| compound | symmetry | system | functional | remark | result |
|---|---|---|---|---|---|
| HfSiO4 | No. 141 | phosphorus incorporated on the silicon sublattice paired with an oxygen vacancy, charge 0, spin 1/2, about Cs symmetry, nucleus: P with 3 O at 1.61 to 1.64 Å, part of the defect, 3.06 Å from the atom with the most spin | PBEsol on HSE06 geometries | this charge is never the stable one | integrated spin magnetization in the atom's Voronoi volume 0.143 electrons |
| Mn2(C8H20O4Sb)4 sublimation to MnC16H40O8Sb2 vapor (per 1/2 mol of Mn2(C8H20O4Sb)4) | - | molecular solid, P-1, 1 f.u. per primitive cell | rev-vdW-DF2 | this method missed its lab check on differences between like compounds; this functional's sublimation energies depend on the pseudopotentials | static sublimation energy without vibrational contributions 204.0 kJ mol⁻¹; sublimation enthalpy at 298 K from the static energy with a −2RT correction 199.0 kJ mol⁻¹ |
| In-Ga-O in the amorphous phase (In:Ga at. ratio 3:1) | - | O atom (bonded to 3 In and 1 Ga; 2.70 Å from the defect) at an O vacancy holding one H (charge +1; as H on metal; the missing O was bonded to 3 In and 1 Ga; nearest metals In at 2.0 Å, In at 2.4 Å, Ga at 2.5 Å, In at 2.6 Å and In at 2.8 Å) | LAK on r2SCAN geometries | such values missed their lab check; a learned potential made the glass; includes a lasting rearrangement of the glass | C_Q (e²qQ/h) of ¹⁷O -2.64 MHz |
| hydroxylated monoclinic HfO2(-111), with 2.3 terminal OH and 2.3 bridging OH per nm², then modified (OH replaced by F: 3.1 per nm²) | - | recoil ejection of HfF from the surface, kick along the outward normal to the group HfF as a whole, which has 5 Hf-O and 1 Hf-F bonds to the surface and whose Hf lies 1.85 Å below the highest atom, 1.31 nm² cell at 0 K | DFT-r2SCAN | - | avg. Bader charge (bonded O neighbors, pre-kick) -1.31 e |
| 4H-SiC (P63mc) with Al on 0.781% of the C sites (3.8×10²⁰ cm⁻³) | - | periodic array of neutral dopants, site beside 4 Si (quasi-cubic), at the undoped r2SCAN lattice, site symmetry 3m, no spin-orbit coupling | LAK on r2SCAN geometries | not checked against measurements | calculated forbidden energy gap of the dopant-free host 3.008 eV |
| NbN | No. 187 | vacancy-assisted osmium migration, Nb-substitutional, in a pair with V_Nb, rich limits at Δμi = 0 or zero vacancy formation energy, whichever is reached first, without other compounds | DFT-r2SCAN | this method missed its lab check; diffusion in real samples may be far faster | Q with thermal equilibrium vacancies (Nb-rich limit) 5.82 eV; Q with thermal equilibrium vacancies (N-rich limit) 3.16 eV |
| h-BN | - | aluminum incorporated on the boron sublattice paired with antisite boron on the nitrogen sublattice, at the measured lattice, charge 0, atom: B with 2 B at 1.56 Å and 1 Al at 2.09 Å, part of the defect | HSE06 ΔSCF on r2SCAN geometries | such values missed their lab check, which had only other elements | B 1s core-level shift (CLS) referenced to the ideal bulk crystal -2.74 eV |
| bare monoclinic ZrO2(-111) | - | Cl atom (bonded to 2 Zr of the surface) of reacted GeCl4 (split into Cl3Ge (on O and Zr) and Cl (on Zr)), coverage 0.75 per nm² | r2SCAN ΔSCF on r2SCAN+rVV10 geometries | not checked against measurements; other products may be lower | chemical shift ΔEb of the chlorine 2p3/2 binding energy relative to chlorine bonded to germanium in GeCl4 vapour -3.23 eV; initial-state component of the Cl 2p3/2 binding energy shift with respect to Cl bound to Ge in gaseous GeCl4 -1.70 eV; core-hole screening part of the Cl 2p3/2 CLS relative to Cl bonded to Ge in an isolated GeCl4 molecule -1.53 eV |
| In-Zn-O in the amorphous phase (In:Zn at. ratio 1:2) | - | O atom (bonded to 4 Zn at 1.94 to 2.25 Å), non-defective cell, melt-quench realization 4 | r2SCAN with semicore states | such values missed their lab check; a learned potential made the glass | C_Q (e²qQ/h) of ¹⁷O 2.36 MHz |
| gas-phase dissociative ionization e⁻ + ScCl2(NEt2) → ScCl2⁺ + NEt2 + 2 e⁻ | - | - | r2SCAN-D4//ωB97X-D3(BJ) | not checked against measurements | 0 K thermochemical limit for the reaction 10.74 eV |
| gaseous Ni(OH)(hfac) | - | name: (hexafluoroacetylacetonato)(hydroxo)nickel | G0W0@ωB97X-D3(BJ)//ωB97X-D3(BJ) | not checked against measurements | ionisation energy of occupied level 43, counted from the highest, degenerate levels grouped 26.1 eV; ionisation energy of occupied level 44, counted from the highest, degenerate levels grouped 30.1 eV; ionisation energy of occupied level 45, counted from the highest, degenerate levels grouped 33.3 eV; ionisation energy of occupied level 46, counted from the highest, degenerate levels grouped 38.6 eV |
| HfZrO4 | Pc | Al on Hf's site next to C on O's site, polar orthorhombic phase, Hf and Zr in alternate (001) planes, charge 0, at a 3-fold site of O, C1 symmetry, local vibrational mode: the 2nd highest of 2 | DFT-r2SCAN | may lie within the host's longitudinal optical band | mode kinetic energy fraction on O at 1.49 Å from the defect's C 0.27; kinetic energy distribution (KED) fraction for the C atom in the defect 0.24; mode kinetic energy fraction on O at 1.77 Å from the defect's Al 0.12; kinetic energy distribution (KED) fraction for the Al atom in the defect 0.06 |
| O2* → 2 O* on Me-amd-precovered Rh(111) (2.5 Me-amd nm⁻²) | - | 1.57 nm² cell, Me-amd: N,N'-dimethylacetamidinate | harmonic transition-state theory on r2SCAN+rVV10//rev-vdW-DF2 | the same calculation in rev-vdW-DF2 missed its lab check on clean surfaces' barriers; the slab's lower magnetic state isn't used | decadic logarithm of the forward rate coefficient in s⁻¹ at 200 °C 11.7; decadic logarithm of the forward rate coefficient in s⁻¹ at 300 °C 11.9; decadic logarithm of the forward rate coefficient in s⁻¹ at 400 °C 12.1; log10 of the reverse rate constant in s⁻¹ at 300 °C, per site at unit coverages -11.3 |
| interstitial H in amorphous In-Ga-Zn oxide (In:Ga:Zn = 1:1:2) | - | 162-atom sample no. 4 | HSE06 + transition-state theory with r2SCAN prefactors | a learned potential made the glass; the activation energy is too high, to judge by measurements | log10 D0 (cm²/s), q = +1, 100–400 °C -1.6 |
| wurtzite Zn0.67Mg0.33O with S on 4.17% of the anion sites | - | stress-free, one quasi-random Zn32Mg16O46S2 cell, uniform polarization reversal through the layered hexagonal structure | r2SCAN+rVV10 | - | mean anion travel with respect to the cation sublattice 1.207 Å; effective charge of an anion over its travel -1.99 e |
| adsorbate-free Ir (111) facet | - | Cl atom (in a molecule with no bond to the surface; bonded to Si; one of 6 alike) of intact adsorbed Si2Cl6, adsorbed at an areal density of 0.98/nm² | RPBE ΔSCF on r2SCAN+rVV10 geometries | not checked against measurements; at best metastable, as a reacted form is lower | Cl 2p3/2 binding energy shift relative to Cl bonded to Si in gas-phase Si2Cl6 (work function of the adsorbate-free surface added) -1.18 eV |
| hydroxylated α-Al2O3(0001), with 15.3 bridging OH per nm² | - | surface O atom (bonded to H and 2 Al, and to W of the adsorbate; donating 2 H bonds to O; 0.2 Å above the adsorbate-free surface's top heavy atom) beside the adsorbed product of the step W(CO)6 → W(CO)5* + CO, coverage 0.73 per nm² | r2SCAN ΔSCF on r2SCAN+rVV10 geometries | its lab check passed, but had no case like this; the product may have lower forms | O 1s BE (vs. E_vac of the adsorbate-free surface, one-point calibration to experiment) 535.89 eV; O 1s BE shift from the substrate signal 1.65 eV; O 1s core-level shift excluding final-state screening, relative to the same line of the substrate 1.49 eV; O 1s final-state shift vs. the substrate line 0.16 eV |
| H2O* + I* → HI* + OH* step on Al-terminated ZrAl3(110) with the D0₂₃ structure | - | - | rev-vdW-DF2 | - | stretched O-H bond length in the TS geometry (bond breaking) 1.34 Å; dTS(H-I), forming bond 1.85 Å; magnitude of the imaginary vibrational wavenumber at the saddle point, slab kept rigid 554 cm^-1; net charge on the adsorbate at the saddle point (Bader partitioning) -0.90 e; zero-point energy correction to the forward activation energy -0.15 eV |
| an O vacancy holding one H in amorphous In-Ga-Sn oxide (In:Ga:Sn = 1:1:1) | - | mean over sites | HSE06 (relaxed in HSE06) | a learned potential made the glass; not checked against measurements | ΔEr per H, empty vacancy (charge 0) + H2(g) → filled vacancy (charge +1), Fermi level at the conduction-band minimum, negative = exothermic -0.21 eV; ΔEr per H, empty vacancy (charge +2) + H2(g) → filled vacancy (charge +1), Fermi level at the conduction-band minimum, negative = exothermic -0.17 eV |
| reaction Ni(CH2CHCH2)(Cp)* → Ni(cyclo[CCHCHCHCH])(CH2CHCH2)* + H* on Si-terminated NiSi2(111) precovered with 15.6 Ni per nm² | - | cell cross-section 1.15 nm^2 | rev-vdW-DF2 | this method missed its lab check on clean surfaces' barriers | energy barrier for the surface reaction from the adsorbed initial state 1.03 eV; TS energy vs. gas-phase reactant -1.44 eV |
| amorphous In-Ga-Zn oxide (In:Ga:Zn = 1:3:6) | - | Zn atom (bonded to 4 O; to 5 O without the defect; 2.31 Å from the defect) at an O vacancy holding one H (charge +1; as H on metal; the missing O was bonded to 1 Ga and 3 Zn; nearest metals Ga at 1.8 Å, Zn at 2.0 Å, Zn at 2.3 Å, Zn at 2.8 Å and Ga at 3.4 Å) | DFT-r2SCAN | not checked against measurements; a learned potential made the glass; without the cell's charged background, about 0.2 eV higher per unit of positive charge; with the core hole its sign may differ | initial-state Zn 1s binding energy relative to the average for zinc in the defect-free film 0.26 eV; initial-state Zn 1s core-level binding energy shift relative to the same atom in the defect-free structure 0.65 eV |
| Pt2Al3 | No. 164 | freestanding (01-12) thin film (t = 1.06 nm), conduction along [01-1-1] at 300 K, 15 atomic planes thick | DFT-r2SCAN | not checked against measurements | ballistic-limit G/W 3.14 G₀/nm; area-specific ballistic conductance G_bal/A 0.230 ×10¹⁵ S/m²; conductance per unit cross section relative to bulk in the ballistic limit 0.523; relative conductivity σ/σ_bulk (constant-τ approximation, same τ for both) 0.271 |
| gaseous IrH(PF3) | - | name: hydrido(trifluorophosphine)iridium | G0W0@ωB97X-D3(BJ)//ωB97X-D3(BJ) | not checked against measurements | ionisation energy of occupied level 7, counted from the highest, degenerate levels grouped 15.6 eV; ionisation energy of occupied level 8, counted from the highest, degenerate levels grouped 16.1 eV; ionisation energy of occupied level 9, counted from the highest, degenerate levels grouped 17.2 eV; ionisation energy of occupied level 10, counted from the highest, degenerate levels grouped 18.6 eV; ionisation energy of occupied level 11, counted from the highest, degenerate levels grouped 19.2 eV; ionisation energy of occupied level 12, counted from the highest, degenerate levels grouped 22.4 eV |
| homogeneous gas-phase protolytic reaction between Si(CH3)2(OCH3)2 and CH3OH producing Si(CH3)(OCH3)3 and CH4 | - | - | ωB97X-D3(BJ) | - | ΔrS(298 K, 1 bar) -19.1 J/(mol K); ΔZPE of reaction -1.3 kJ mol⁻¹ |
| bare CoSi2(111), ending in a Si-Co-Si trilayer | - | ordered monolayer of the carboxylic acid C19H38O2 (R-COOH → RCOO* + ½ H2, R = octadecyl), Γ = 4.1 molecules nm⁻², 2/cell | rev-vdW-DF2 | this kind of calculation missed its lab check; such tilts were far too large | mean tilt angle θ of the tails relative to the surface normal 44.5 degrees |
| gaseous Ge(allyl)Cl3 | - | name: (allyl)trichlorogermane | CCSD(T)//ωB97X-D3(BJ) | not checked against measurements | vertical ionization energy 10.06 eV; first adiabatic ionization energy 9.46 eV; EA_adiab 1.24 eV; anion vertical electron detachment energy (VEDE) 3.12 eV |
| ScF2(H2O)-NHSc(OH)2(H2O) + H2O2(aq) Sc-N bond-cleavage step without O-O scission, on a cluster model of ScN | - | 3 additional explicit water molecules, 1 M etchant, alternative to the lowest pathway found, incoming group binds to the metal first | ωB97M-V/SMD//B3LYP-D4 | this method missed its lab check; the metal has fewer neighbors than in many solids, so may react far more easily than its film; the metal may hold too few waters; ωB97M-V's barriers on metals are below measured ones; forms with a further bridge, which can be much lower, were left out | maximum Gibbs energy rise from the reactants or any minimum to a later transition state at 25 °C 58.7 kJ mol⁻¹ |
| wurtzite GaN with Ca on 25% of the cation sites and Nb on 12.5% of the cation sites | - | stress-free, one quasi-random Ga30Ca12Nb6N48 cell, single domain | DFT-PBEsol | not checked against measurements | stiffness coefficient C11 202 GPa; stiffness coefficient C12 99 GPa; stiffness coefficient C13 87 GPa; stiffness coefficient C33 157 GPa; stiffness coefficient C44 42 GPa |
| GaSb | F-43m | under a constant hydrostatic tension of 2 GPa, in tension along [111], other stresses relaxed, stress and strain counted from the hydrostatic state | HSE06 on r2SCAN geometries | on a coarse k-mesh that may miss the band edges | bandgap at the r2SCAN peak stress 0.00 eV |
| SiO2(101) (α-cristobalite, 4.9 single silanols/nm²) | - | band of the Si-O stretch of OH bonded to Si (mixed with the bend of OH bonded to Si; motion of the slab's own bonds; 6 modes per cell) at the reacting site after the step O-SiMe3* + [AlMe2(OiPr)]2 → O-Al2Me3(OiPr)2* + SiMe4 (earlier: SiMe3(NMe2) binds at O-H and loses NMe2 as HNMe2), supercell cross-section 1.6 nm² | DFT-PBEsol | not checked against measurements; the product may have lower forms | surface-normal component of the infrared intensity per cell 290 km/mol |
| Zr | No. 194 | one fluorine atom captured by a single vacancy, F neighboring 5 Zr, incl. vacancy formation, μ_F from HF with H2 as product | RPBE on rescaled r2SCAN geometries | not checked against measurements | energy of solution ΔE_sol (ZPE not included) 0.84 eV; solution energy including r2SCAN zero-point energy 0.78 eV |
| ordinary Ge–Ge bond in the vicinity of the interface of nitrided GeO2 with (001) germanium | - | 1.1 Å into the Ge from interface 2, total charge 0, reaction: among the atoms of Ge-Ge + NH3, a step that breaks Ge-N, Ge-Ge and N-H and forms Ge-H, Ge-H, Ge-O and Ge-N | DFT-HSE06 | one path at one site in one model; a more direct path may be much lower; an end point may not be fully relaxed; more than one step, with one saddle converged; the path dips below its start; not checked against measurements | Ea (forward) 1.87 eV |